DFT results

Ru₄₅Al₃₀C₂₅ (amorphous) (melted and then quenched) was studied in DFT-PBEsol (remark: some light atoms bonded to each other; a learned potential made the glass), where its minimum C–C pair distance r_min equals 1.36 angstrom, its shortest d(C–Al) equals 1.97 angstrom, its shortest d(C–Ru) equals 1.88 angstrom, its minimum Al–Al pair distance r_min equals 2.51 angstrom, its shortest d(Al–Ru) equals 2.38 angstrom and its minimum Ru–Ru pair distance r_min equals 2.48 angstrom. Ta₃₆Al₅₄C₁₀ (amorphous) (melted and then quenched) was studied in DFT-PBEsol (remark: a learned potential made the glass), where its minimum C–C pair distance r_min equals 2.68 angstrom, its shortest d(C–Ta) equals 2.03 angstrom, its shortest d(C–Al) equals 1.96 angstrom, its minimum Ta–Ta pair distance r_min equals 2.59 angstrom, its shortest d(Ta–Al) equals 2.54 angstrom and its minimum Al–Al pair distance r_min equals 2.42 angstrom. Within DFT-PBEsol, Ta₄₈C₁₂N₄₀ (amorphous) (melted and then quenched) (remark: some light atoms bonded to each other; a learned potential made the glass) is found to have a minimum C–C pair distance r_min of 1.46 angstrom, a shortest d(C–N) of 2.37 angstrom, a shortest d(C–Ta) of 2.00 angstrom, a minimum N–N pair distance r_min of 2.34 angstrom, a shortest d(N–Ta) of 1.92 angstrom and a minimum Ta–Ta pair distance r_min of 2.67 angstrom. Carbon atoms inserted at random interstitial positions in cobalt disilicide (space group Fm3̄m) (12.1 per 100 lattice sites, begun on the site that a DFT search chose, begun with parallel moments) was studied in DFT-PBEsol (remark: the interstitials may not be on their most stable site; many defects may have changed form on relaxing; some light atoms bonded to each other; not fully relaxed), where its smallest nearest-neighbour separation between carbon atoms equals 1.45 angstrom, its minimum interatomic distance r_min for C-Co pairs equals 1.73 angstrom, its minimum interatomic distance r_min for C-Si pairs equals 1.75 angstrom, its smallest nearest-neighbour separation between cobalt atoms equals 2.71 angstrom, its minimum interatomic distance r_min for Co-Si pairs equals 2.12 angstrom and its smallest nearest-neighbour separation between silicon atoms equals 2.34 angstrom. Within DFT-PBEsol, Ti₃₆Si₅₄C₁₀ (amorphous) (melted and then quenched) (remark: some light atoms bonded to each other; a learned potential made the glass) is found to have a minimum C–C pair distance r_min of 1.42 angstrom, a shortest d(C–Ti) of 2.00 angstrom, a shortest d(C–Si) of 1.84 angstrom, a minimum Ti–Ti pair distance r_min of 2.69 angstrom, a shortest d(Ti–Si) of 2.39 angstrom and a minimum Si–Si pair distance r_min of 2.30 angstrom.